First-principles data

| crystal | system | method | remark | result |
|---|---|---|---|---|
| MoO₂Cl₂* → MoOCl₂* + O* on Mo(110) precovered with 6.2 O/nm² | supercell area of 1.12 nm² | harmonic transition-state theory on optB88-vdW//rev-vdW-DF2 | the same calculation in rev-vdW-DF2 missed its lab check on clean surfaces' barriers; the layer rearranges into a higher form than its reference, and a lower one may exist; an adsorbed state may be short-lived; it may split as it lands | log10 of the forward rate constant in s⁻¹ (200 °C) 6.0; log10 of the forward rate constant in s⁻¹ (300 °C) 7.3; log10 of the forward rate constant in s⁻¹ (400 °C) 8.2 |
| the reaction cyclo[C(CHCH3)CHCHCHCH]* → cyclo[C(CHCH2)CHCHCHCH]* + H* on Ru(0001) | - | harmonic transition-state theory on RPBE//rev-vdW-DF2 | - | log10 of the forward rate constant in s⁻¹ (200 °C) 6.5; log10 of the forward rate constant in s⁻¹ (300 °C) 7.6; log10 of the forward rate constant in s⁻¹ (400 °C) 8.4; log10 of the backward rate constant in s⁻¹ (300 °C, per site at unit coverages) 5.3; log10 of the reaction probability per collision from the gas (300 °C) 0.0 |
| CHCCHC* dissociation into CCHC* and CH* on Rh(111) | - | harmonic transition-state theory on rev-vdW-DF2 | this method missed its lab check on barriers; a much lower path may exist | log10 of the forward rate constant in s⁻¹ (200 °C) -0.7; log10 of the forward rate constant in s⁻¹ (300 °C) 1.7; log10 of the forward rate constant in s⁻¹ (400 °C) 3.3; log10 of the backward rate constant in s⁻¹ (300 °C, per site at unit coverages) 2.0 |
| reaction Ni(acac)2* + H* → Ni(acac)* + Hacac* on Al/Ni-terminated NiAl(110) | Hacac: acetylacetone (enol), acac: acetylacetonate | harmonic transition-state theory on RPBE//rev-vdW-DF2 | only an estimate, as no saddle converged | log10 of the forward rate constant in s⁻¹ (200 °C, per site at unit coverages) -0.1; log10 of the forward rate constant in s⁻¹ (300 °C, per site at unit coverages) 2.1; log10 of the forward rate constant in s⁻¹ (400 °C, per site at unit coverages) 3.6; log10 of the backward rate constant in s⁻¹ (300 °C, per site at unit coverages) 9.7 |
| loss of one H atom from adsorbed AlHCl to the Ir(111) surface, leaving AlCl* and H* | - | harmonic transition-state theory on r²SCAN+rVV10//rev-vdW-DF2 | the same calculation in rev-vdW-DF2 missed its lab check on barriers; a bond is so stretched that an adsorbate may be little more than its pieces | log10 of the forward rate constant in s⁻¹ (200 °C) 11.7; log10 of the forward rate constant in s⁻¹ (300 °C) 12.0; log10 of the forward rate constant in s⁻¹ (400 °C) 12.2 |